First-principles data

## AgZrS₂ (R3m, #160)
DFT-r2SCAN results
DOS near E_F (about ±0.2 eV): 0.399 states/eV per atom
mean Fermi speed: 4.732 10⁵ m/s

## FeCoPtNi (Pmmm, #47)
DFT-PBEsol results
DOS near E_F (about ±0.2 eV): 0.717 states/eV per atom
spin polarization near E_F: -42.46 %
largest local spin magnetic moment μ_spin: 2.830 Bohr magnetons